* LaO$_7$ScSi$_2$ (space group C2, monoclinic): DFT (PBE) cell volume per atom 13.1 Å3/atom
* willemite-II trisilicon tetranitride, ε = +2.4% along [111], all other strain components zero: GFN1-xTB (tight binding) computed smallest valence-to-conduction band gap at the same k-point 4.750 eV; vs experiment: unstrained Si3N4 (c (cubic), Fd-3m): band gap = 4.8 eV
* Sb$_2$SeTe$_2$, 2D sheet, ε$_{biax}$ = +1% in plane: WC (remark: doubtful) conduction band minimum below the vacuum level 4.26 eV
* GeIn$_2$O$_7$Sn (space group Cm, monoclinic): WC (remark: doubtful) m$_h$* (harmonic average over directions) 2.296 mₑ
* SnSi5C6 (space group C2), +2.4% biaxial strain in the (100) plane, other dimensions held: HSE06@PBE computed E$_g$ 2.30 eV
* GeO$_6$Ti$_2$ (space group C222, orthorhombic): r2SCAN meta-GGA m$_h$* (harmonic average over directions) 2.333 mₑ
* CoNi$_3$Si$_8$ (space group Pmmm, orthorhombic), +2% (001) biaxial strain: r2SCAN meta-GGA cell volume per atom 13.1 Å3/atom
* N$_6$Nb$_2$Ta$_3$V (space group Pm, monoclinic): DFT (PBE) cell volume per atom 10.6 Å3/atom